YSF (space group R-3m) | DFT-r2SCAN | rms displacement along one axis at 0 K (Y) 0.039 Å | rms displacement along one axis at 0 K (S) 0.051 Å | rms displacement along one axis at 0 K (F) 0.064 Å
CuSeO$_{4}$·H$_{2}$O (space group P-1) | DFT-r2SCAN | isochoric specific heat at 298 K 0.628 J/(g K)